Computed values

* single Pd adatom on the Cu(111) surface: DFT-PBEsol (remark: the same calculation in r2SCAN+rVV10 missed its lab check on barriers) ΔE_hop, easy direction 0.044 eV